First-principles data

ωB97M-V//r2SCAN+rVV10 predicts that the reaction SbH3(g) → SbH2* + H* (dissociative adsorption; SbH2 goes to the Ge atom and H to the Si atom) at the two atoms of one dimer (bare Si and bare Ge) on otherwise H-covered Si(001)-2×1 (2.36 nm² cell) (remark: not checked against measurements) has an adsorption energy before reaction (negative if bound) of -0.91 eV and a reaction energy (from the separated reactants to the product) of -2.65 eV.
CCSD(T)//PBE0-D3(BJ) gives the gas-phase reaction Li(dmp) → Li + dmp (dmp: 3-dimethylaminopropyl) (remark: not checked against measurements) a bond dissociation enthalpy at 298 K of 245.3 kJ/mol.